Calculated properties

* initially bare NiAl(110), after adsorbing 4.3 H per nm², removal of one surface atom as AlH3(g), 0.92 nm² cell: r2SCAN+rVV10 (remark: not checked against measurements; an upper bound) lowest removal energy found among the sites, with any ligands supplied by the surface 5.55 eV
* rearranged form of amorphous Si3N4 with NH2 and NH, after adsorbing 5.2 HCl per nm², removal of one surface atom as SiCl4(g), 1.16 nm² cell: rev-vdW-DF2//r2SCAN+rVV10 (remark: not checked against measurements; a rebuilt layer, which a real surface needn't reach; an upper bound; one patch of a glass that a learned potential made) lowest removal energy found among the sites, with any ligands supplied by the surface 4.20 eV